Computed values

r²SCAN on HSE06 geometries predicts that oxygen at the carbon position next to scandium at the silicon position in 4H-SiC in P6$_3$mc (4H polytype, charge 0, spin 1/2, on the hexagonal site of C and the quasi-cubic site of Si, about C1 symmetry, nucleus: Si with 3 C at 1.86 to 1.87 Å, with the most spin) (remark: the isotropic part lacks core polarization) has a ²⁹Si isotropic hf coupling (A$_{xx}$ + A$_{yy}$ + A$_{zz}$)/3 of -388 MHz and an axial component b of the ²⁹Si hyperfine tensor (A∥ = a + 2b) of -59.9 MHz. DD-PBE0 on HSE06 geometries predicts that In on Si's site next to Te on Si's site in diamond cubic Si in Fd-3m (charge 0, spin 1/2, about C3v symmetry, nucleus: Si with 4 Si at 2.36 Å, 4.27 Å from the atom with the most spin, mean of 3 alike) (remark: the cell is far too small for this state; rough, as it's sensitive to the k-mesh; the isotropic part lacks core polarization) has a ²⁹Si isotropic hf coupling (A$_{xx}$ + A$_{yy}$ + A$_{zz}$)/3 of -13.9 MHz and an axial component b of the ²⁹Si hyperfine tensor (A∥ = a + 2b) of 0.08 MHz.